First-principles data

When AlCl3 adsorbed on Al-terminated Al3Ti(110) precovered with 3.6 N(CH3)2 per nm² (1.4 nm² cell) is calculated with rev-vdW-DF2, the shortest interfacial Al–Ti bond, adsorbate Al to surface Ti is 2.73 Å, the shortest Al_ads–Al_surf distance is 2.82 Å, the shortest interfacial Cl–Al bond, adsorbate Cl to surface Al is 2.44 Å and the longest intra-adsorbate Al-Cl bond length is 2.42 Å.